Computed values

Q: What does TASK give for a regular Si-Si bond site with nitrogen added near the interface between SiO2 and a (001)-oriented Si substrate (model 2) (distance from interface 1 into the Si: 1.9 Å) (remark: one site in one model; shallow levels aren't counted; the defect moves or rebonds away from this site; its rebonding leaves an atom further out short of a bond)?
A: The equilibrium charge state at EF = E_VBM of Si is 1 e and the stable defect charge at the n-type limit of the Si gap (EF = E_CBM) is -1 e.